{"compound": "InGaZnO4 (R3m) with Al on 6.25% of the Ga sites (7.7×10²⁰ cm⁻³)", "system": "crystal with Ga and Zn in separate layers, periodic array of neutral dopants, at the undoped r2SCAN lattice, no spin-orbit coupling", "method": "TASK on r²SCAN geometries", "remark": "the same calculation in HSE06 missed its lab check", "computed change in the band gap on doping (between the host-like band edges) [eV]": 0.034}
{"compound": "Sr-substituted ZnO (P63mc, Zn-site dopant fraction 2.78%, dopant concentration 1.2×10²¹ cm⁻³)", "system": "neutral dopants in a periodic supercell, undoped r2SCAN lattice parameters, without SOC", "method": "HSE06 on r²SCAN geometries", "remark": "this method missed its lab check", "computed change in the band gap on doping (between the host-like band edges) [eV]": 0.073}
{"compound": "ZnO (P63mc) with Se on 2.78% of the O sites (1.2×10²¹ cm⁻³)", "system": "periodic array of neutral dopants, at the undoped r2SCAN lattice, no spin-orbit coupling", "method": "LAK on r²SCAN geometries", "remark": "the same calculation in HSE06 missed its lab check", "computed change in the band gap on doping (between the host-like band edges) [eV]": -0.119}
{"compound": "GaN (P63mc) with Cd on 2.08% of the Ga sites (9.2×10²⁰ cm⁻³)", "system": "periodic array of neutral dopants, at the undoped r2SCAN lattice, no spin-orbit coupling", "method": "r2SCAN meta-GGA", "remark": "the same calculation in HSE06 missed its lab check", "computed change in the band gap on doping (between the host-like band edges) [eV]": -0.081}
{"compound": "heavily cadmium-doped InP (F-43m, 1.2×10²¹ dopant atoms/cm³ on 6.25% of the indium sites)", "system": "neutral dopants in a periodic supercell, lattice constants fixed at the undoped r2SCAN+rVV10 values, without SOC", "method": "r2SCAN meta-GGA", "remark": "the same calculation in HSE06 missed its lab check", "computed change in the band gap on doping (between the host-like band edges) [eV]": -0.012}
{"compound": "Sb-substituted Si (Fd-3m, dopant site fraction 3.12%, dopant density 1.5×10²¹ cm⁻³)", "system": "neutral dopants in a periodic supercell, undoped r2SCAN lattice parameters, without SOC", "method": "HSE06 on r²SCAN geometries", "remark": "this method missed its lab check", "computed change in the band gap on doping (between the host-like band edges) [eV]": -0.075}
{"compound": "In2O3 (Ia-3) with W on 3.12% of the In sites (9.5×10²⁰ cm⁻³)", "system": "periodic array of neutral dopants, site beside 6 O, at the undoped r2SCAN lattice, site symmetry 2, no spin-orbit coupling", "method": "TASK on r²SCAN geometries", "remark": "the same calculation in HSE06 missed its lab check; another form is close in energy, and other methods may prefer it", "computed change in the band gap on doping (between the host-like band edges) [eV]": 0.028}
{"compound": "heavily antimony-doped SiGe (F-43m, 1.5×10²¹ dopant atoms/cm³ on 6.25% of the silicon sites)", "system": "ordered alloy, neutral dopants in a periodic supercell, undoped r2SCAN lattice parameters, without SOC", "method": "HSE06 on r²SCAN geometries", "remark": "this method missed its lab check", "computed change in the band gap on doping (between the host-like band edges) [eV]": -0.068}
{"compound": "InGaZnO4 (R3m) with Al on 4% of the Ga sites (4.9×10²⁰ cm⁻³)", "system": "crystal with Ga and Zn in separate layers, periodic array of neutral dopants, at the undoped r2SCAN lattice, no spin-orbit coupling", "method": "TASK on r²SCAN geometries", "remark": "the same calculation in HSE06 missed its lab check", "computed change in the band gap on doping (between the host-like band edges) [eV]": 0.025}
{"compound": "InGaZnO4 (R3m) with Ge on 11.1% of the Ga sites (1.4×10²¹ cm⁻³)", "system": "crystal with Ga and Zn in separate layers, periodic array of neutral dopants, at the undoped r2SCAN lattice, no spin-orbit coupling", "method": "LAK on r²SCAN geometries", "remark": "the same calculation in HSE06 missed its lab check", "computed change in the band gap on doping (between the host-like band edges) [eV]": -0.066}
{"compound": "SiGe (F-43m) with Bi on 3.12% of the Ge sites (7.3×10²⁰ cm⁻³)", "system": "ordered alloy, periodic array of neutral dopants, at the undoped r2SCAN lattice, no spin-orbit coupling", "method": "r2SCAN meta-GGA", "remark": "the same calculation in HSE06 missed its lab check", "computed change in the band gap on doping (between the host-like band edges) [eV]": -0.050}
{"compound": "ZnO (P63mc) with H on 6.25% of the O sites (2.6×10²¹ cm⁻³)", "system": "periodic array of neutral dopants, at the undoped r2SCAN lattice, site symmetry 3m, no spin-orbit coupling", "method": "TASK on r²SCAN geometries", "remark": "the same calculation in HSE06 missed its lab check; another form is close in energy, and other methods may prefer it", "computed change in the band gap on doping (between the host-like band edges) [eV]": 0.316}
{"compound": "C-doped Ge (Fd-3m, 8.1×10²⁰ cm⁻³, 1.85 at.% substitutional C)", "system": "periodically repeated neutral dopants, lattice constants fixed at the undoped r2SCAN values, no SOC, L-point conduction band edge", "method": "r2SCAN meta-GGA", "remark": "the same calculation in HSE06 missed its lab check; the band edge that is followed isn't the host's outermost in this method; the doped cell is a semimetal", "computed change in the band gap on doping (between the host-like band edges) [eV]": -0.211}
{"compound": "Ga-doped Ge (Fd-3m, 8.1×10²⁰ cm⁻³, 1.85 at.% substitutional Ga)", "system": "periodically repeated neutral dopants, lattice constants fixed at the undoped r2SCAN values, no SOC, L-point conduction band edge", "method": "r2SCAN meta-GGA", "remark": "the same calculation in HSE06 missed its lab check; the band edge that is followed isn't the host's outermost in this method", "computed change in the band gap on doping (between the host-like band edges) [eV]": -0.038}
{"compound": "Si-doped GaAs (F-43m, 8.1×10²⁰ cm⁻³, 3.7% of As sites substituted)", "system": "neutral dopants in a periodic supercell, undoped r2SCAN lattice parameters, without SOC", "method": "HSE06 on r²SCAN geometries", "remark": "this method missed its lab check", "computed change in the band gap on doping (between the host-like band edges) [eV]": -0.070}
{"compound": "Ge (Fd-3m) with As on 1.56% of the Ge sites (6.8×10²⁰ cm⁻³)", "system": "periodic array of neutral dopants, at the undoped r2SCAN lattice, no spin-orbit coupling, conduction band edge taken at L", "method": "HSE06 on r²SCAN geometries", "remark": "this method missed its lab check; the band edge that is followed isn't the host's outermost in this method", "computed change in the band gap on doping (between the host-like band edges) [eV]": -0.043}
{"compound": "Si3Ge (space group P-4m2) in which As replaces 0.694% of the Si atoms (2.5×10²⁰ cm⁻³)", "system": "ordered alloy, periodic array of neutral dopants, site beside 2 Si and 2 Ge, at the undoped r2SCAN lattice, site symmetry mm2, no spin-orbit coupling", "method": "LAK on r²SCAN geometries", "remark": "the same calculation in HSE06 missed its lab check; another form is close in energy, and other methods may prefer it", "computed change in the band gap on doping (between the host-like band edges) [eV]": -0.008}
{"compound": "3C-SiC (F-43m) with As on 6.25% of the C sites (3.0×10²¹ cm⁻³)", "system": "periodic array of neutral dopants, at the undoped r2SCAN lattice, no spin-orbit coupling", "method": "TASK on r²SCAN geometries", "remark": "the same calculation in HSE06 missed its lab check", "computed change in the band gap on doping (between the host-like band edges) [eV]": -0.408}
{"compound": "B-substituted Ge (Fd-3m, dopant site fraction 3.12%, dopant density 1.4×10²¹ cm⁻³)", "system": "periodically repeated neutral dopants, lattice constants fixed at the undoped r2SCAN values, no SOC, L-point conduction band edge", "method": "r2SCAN meta-GGA", "remark": "the same calculation in HSE06 missed its lab check; the band edge that is followed isn't the host's outermost in this method", "computed change in the band gap on doping (between the host-like band edges) [eV]": -0.057}
{"compound": "Ge (Fd-3m) with Tl on 1.56% of the Ge sites (6.8×10²⁰ cm⁻³)", "system": "periodic array of neutral dopants, at the undoped r2SCAN lattice, no spin-orbit coupling, conduction band edge taken at L", "method": "LAK on r²SCAN geometries", "remark": "the same calculation in HSE06 missed its lab check", "computed change in the band gap on doping (between the host-like band edges) [eV]": -0.132}
{"compound": "heavily bismuth-doped InP (F-43m, 1.2×10²¹ dopant atoms/cm³ on 6.25% of the phosphorus sites)", "system": "neutral dopants in a periodic supercell, lattice constants fixed at the undoped r2SCAN+rVV10 values, without SOC", "method": "r2SCAN meta-GGA", "remark": "the same calculation in HSE06 missed its lab check", "computed change in the band gap on doping (between the host-like band edges) [eV]": -0.165}
{"compound": "N-substituted 3C-SiC (F-43m, 1.56% of the C sublattice, dopant concentration 7.6×10²⁰ cm⁻³)", "system": "neutral dopants in a periodic supercell, undoped r2SCAN lattice parameters, without SOC", "method": "TASK on r²SCAN geometries", "remark": "the same calculation in HSE06 missed its lab check", "computed change in the band gap on doping (between the host-like band edges) [eV]": -0.025}
{"compound": "Ge (Fd-3m) with B on 1.56% of the Ge sites (6.8×10²⁰ cm⁻³)", "system": "periodic array of neutral dopants, at the undoped r2SCAN lattice, no spin-orbit coupling, conduction band edge taken at L", "method": "r2SCAN meta-GGA", "remark": "the same calculation in HSE06 missed its lab check; the band edge that is followed isn't the host's outermost in this method", "computed change in the band gap on doping (between the host-like band edges) [eV]": -0.027}
{"compound": "cubic In2O3 (Ia-3) doped with 1.9×10²¹ cm⁻³ Al (6.25% of the In sites)", "system": "neutral dopants periodically arranged on sites of symmetry -3 with 6-fold oxygen coordination, undoped lattice constants from r2SCAN, SOC omitted", "method": "TASK on r²SCAN geometries", "remark": "the same calculation in HSE06 missed its lab check; another form is close in energy, and other methods may prefer it; other states lie between the host-like edges", "computed change in the band gap on doping (between the host-like band edges) [eV]": 0.014}
{"compound": "ZnO (P63mc) with Cd on 6.25% of the Zn sites (2.6×10²¹ cm⁻³)", "system": "periodic array of neutral dopants, at the undoped r2SCAN lattice, no spin-orbit coupling", "method": "HSE06 on r²SCAN geometries", "remark": "this method missed its lab check", "computed change in the band gap on doping (between the host-like band edges) [eV]": -0.141}
{"compound": "2H polytype of WSe2 (P63/mmc) with niobium replacing 12.5% of the tungsten (2.0×10²¹ dopant atoms per cm³)", "system": "layered bulk, periodic dopants (q = 0), undoped r2SCAN+rVV10 cell, w/o SOC", "method": "TASK on r²SCAN+rVV10 geometries", "remark": "the same calculation in HSE06 missed its lab check", "computed change in the band gap on doping (between the host-like band edges) [eV]": -0.109}
{"compound": "Si (Fd-3m) with C on 1.85% of the Si sites (9.2×10²⁰ cm⁻³)", "system": "periodic array of neutral dopants, at the undoped r2SCAN lattice, no spin-orbit coupling", "method": "HSE06 on r²SCAN geometries", "remark": "this method missed its lab check; other states lie between the host-like edges", "computed change in the band gap on doping (between the host-like band edges) [eV]": -0.009}
{"compound": "Si3Ge (space group P-4m2) in which C replaces 3.12% of the Ge atoms (3.8×10²⁰ cm⁻³)", "system": "ordered alloy, neutral dopants in a periodic supercell, undoped r2SCAN lattice parameters, without SOC", "method": "LAK on r²SCAN geometries", "remark": "the same calculation in HSE06 missed its lab check", "computed change in the band gap on doping (between the host-like band edges) [eV]": -0.021}
{"compound": "Bi-doped SiGe (F-43m, 2.2×10²⁰ cm⁻³, 0.926% of Ge sites substituted)", "system": "ordered alloy, neutral dopants in a periodic supercell, undoped r2SCAN lattice parameters, without SOC", "method": "TASK on r²SCAN geometries", "remark": "the same calculation in HSE06 missed its lab check", "computed change in the band gap on doping (between the host-like band edges) [eV]": -0.032}
{"compound": "In-substituted 3C-SiC (F-43m, 0.926% of the C sublattice, dopant concentration 4.5×10²⁰ cm⁻³)", "system": "neutral dopants in a periodic supercell, undoped r2SCAN lattice parameters, without SOC", "method": "TASK on r²SCAN geometries", "remark": "not checked against measurements", "computed change in the band gap on doping (between the host-like band edges) [eV]": 0.071}
{"compound": "Ia-3 In2O3 with 9.5×10²⁰ Y atoms/cm³ occupying 3.12% of the In positions", "system": "neutral dopants periodically arranged on sites of symmetry 2 with 6-fold oxygen coordination, undoped lattice constants from r2SCAN, SOC omitted", "method": "LAK on r²SCAN geometries", "remark": "the same calculation in HSE06 missed its lab check; another form is close in energy, and other methods may prefer it", "computed change in the band gap on doping (between the host-like band edges) [eV]": 0.111}
{"compound": "2H-WS2:P (P63/mmc, [P] = 3.7×10²⁰ cm⁻³, 1% of S sites)", "system": "layered bulk, periodic dopants (q = 0), undoped r2SCAN+rVV10 cell, w/o SOC", "method": "r²SCAN on r²SCAN+rVV10 geometries", "remark": "the same calculation in HSE06 missed its lab check", "computed change in the band gap on doping (between the host-like band edges) [eV]": -0.038}